Computed values

Within AM05, cubic cadmium telluride is found to have a calculated band gap E_g of 0.54 eV. Experiment gives it a band gap of 1.45 eV (298 K).

Within DFT-PBEsol, KNbO2S (P4mm) is found to have a calculated band gap E_g of 1.60 eV.

GaY₃N₄ (P4̄3m, #215) was studied in GW (G0W0@PBE), where its calculated band gap E_g equals 1.08 eV.

Within hybrid DFT (HSE06), a nanosheet of ZrSnS₄ is found to have a calculated band gap E_g of 1.14 eV.